Within PBE, Ru2GeSi [P4/mmm] is found to have a lowest zone-centre optic mode frequency (negative when imaginary) of 109.6 cm^-1.
Within PBEsol, K4BeP2 [No. 166] is found to have a lowest zone-centre optic mode frequency (negative when imaginary) of 54.44 cm^-1, a Tr(κL)/3 at 300 K of 1.320 W/m-K, a κL (⊥ c, 300 K) of 1.360 W/m-K, a lattice thermal conductivity in the c direction at 300 K of 1.241 W/m-K and an orientation-averaged phonon thermal conductivity at 300 K for isotopically pure material of 1.323 W/m-K.